First-principles data

Task: estimate the r2SCAN-D4//PBE0-D3(BJ) result for gaseous Ni(acnac)2 (acnac: 4-methylamino-3-penten-2-onato) (remark: a ground state's spin is unsure).
Answer: E(S=0) − E(S=1) -7.1 kJ mol⁻¹

Task: estimate the ωB97M-V//ωB97X-D3(BJ) result for gaseous CoH(CO)2 (remark: the singlet is spin-contaminated, so the true gap may be twice this).
Answer: ΔE(triplet → singlet) 41.4 kJ mol⁻¹

Task: estimate the PBE0-D3(BJ)//ωB97X-D3(BJ) result for gaseous MoOCl2 (remark: the singlet is spin-contaminated, so the true gap may be twice this).
Answer: ΔE(triplet → singlet) 28.3 kJ mol⁻¹

Task: estimate the PW6B95-D3(BJ)//ωB97X-D3(BJ) result for gaseous Ni(CH3)Cl (remark: the singlet is spin-contaminated, so the true gap may be twice this).
Answer: ΔE(triplet → singlet) 36.0 kJ mol⁻¹

Task: estimate the PW6B95-D3(BJ)//ωB97X-D3(BJ) result for gaseous CuOCl (remark: the singlet is spin-contaminated, so the true gap may be twice this).
Answer: ΔE(triplet → singlet) 39.4 kJ mol⁻¹

Task: estimate the ωB97M-V//ωB97X-D3(BJ) result for gaseous Ir(SiH2Cl)Cl2 (remark: the singlet is spin-contaminated, so the true gap may be twice this; strong spin-orbit coupling is left out).
Answer: ΔE(triplet → singlet) 21.5 kJ mol⁻¹

Q: What does PW6B95-D3(BJ)//ωB97X-D3(BJ) give for gaseous Mo(SiH3)I3 (remark: the singlet is spin-contaminated, so the true gap may be twice this)?
A: The ΔE(triplet → singlet) is 31.9 kJ mol⁻¹.

Task: estimate the ωB97M-V//ωB97X-D3(BJ) result for gaseous Co(SiH3)(CO)2 (remark: a ground state's spin is unsure).
Answer: ΔE(triplet → singlet) 32.1 kJ mol⁻¹